At the HSE06 hybrid DFT level, a Sn_Sb center in B3 AlSb (remark: this charge state isn't settled) shows a nearest-neighbour Sn–Al distance, charge state +1 of 2.62 Å and a distance of the Sn atom from the lattice site, charge +1 of 0.08 Å.

At the r²SCAN+rVV10 level, a short-circuited metal-ferroelectric-metal capacitor of P4mm PbTiO3(001) with SrO-terminated SrRuO3(001) as the metal (17 cation planes thick, ending in TiO2, cubic perovskite SrRuO3 strained to fit the film, abrupt single-domain model, with Al in place of all the outermost cations at its top interface, polarized toward the top interface, reached by spontaneous reversal from the opposite polarity, planes counted from the interface that the polarization points away from) (remark: not checked against measurements) shows a local density of states at the Fermi energy in cation plane 1 of 0.013 per eV per cation, a local density of states at the Fermi energy in cation plane 2 of 0.0043 per eV per cation, a local density of states at the Fermi energy in cation plane 3 of 0.00046 per eV per cation, a local density of states at the Fermi energy in cation plane 4 of 0.00033 per eV per cation, a local density of states at the Fermi energy in cation plane 5 of 2.9e-05 per eV per cation and a local density of states at the Fermi energy in cation plane 6 of 3.4e-05 per eV per cation.

According to rev-vdW-DF2, the dissociation of adsorbed AlHCl2 into adsorbed AlHCl and Cl on Ru(0001) (remark: the saddle is mainly another motion than the bond's breaking) has an Al–Cl distance in the transition state, breaking bond of 2.36 Å, an abs(ν_imag) at the TS, rigid slab of 42 cm^-1, a net Bader charge of the adsorbate at the transition state of 0.22 e and a change in forward activation energy on including zero-point energy of -0.01 eV.

According to r2SCAN meta-GGA, an O atom (bonded to 2 In and 1 Ga; 3.06 Å from the defect) at interstitial H (charge -1; as H on metal; nearest metals In at 1.9 Å, In at 2.0 Å, In at 2.4 Å, Ga at 2.7 Å and Ga at 3.2 Å) in amorphous In-Ga-O with In:Ga = 2:1 (remark: not checked against measurements; a learned potential made the glass; usually not the lowest form at this charge; without the cell's charged background, about 0.2 eV higher per unit of positive charge; with the core hole its sign may differ) has an O 1s binding energy shift in the initial-state approximation, relative to the O mean in the pristine film of -0.10 eV and a defect-induced initial-state shift in the O 1s binding energy of the same atom of 0.29 eV.